Computed values

HSE06 run on α-aluminum(III) oxide [R-3c], Ge_Al-Ge_Al, charge -1, spin 1/2, about C1 symmetry, nucleus: O with 3 Al at 1.85 to 1.98 Å and 1 Ge at 2.14 Å, 2.14 Å from the atom with the most spin (remark: this charge is never the stable one) finished: principal ¹⁷O hyperfine value (smallest in size) = -33.6 MHz, principal ¹⁷O hyperfine value (middle in size) = -33.7 MHz, principal ¹⁷O hyperfine value (largest in size) = -58.2 MHz, core-polarization part of the isotropic ¹⁷O hyperfine coupling = 6.00 MHz
HSE06 run on baddeleyite-type hafnium(IV) oxide, Te_O defect, charge -1, spin 1/2, on the O site with 3 Hf at a mean 2.08 Å, about C1 symmetry, nucleus: O with 3 Hf at 2.05 to 2.24 Å, 2.24 Å from the atom with the most spin finished: principal ¹⁷O hyperfine value (smallest in size) = -0.44 MHz, principal ¹⁷O hyperfine value (middle in size) = 0.94 MHz, principal ¹⁷O hyperfine value (largest in size) = -6.54 MHz, core-polarization part of the isotropic ¹⁷O hyperfine coupling = 0.43 MHz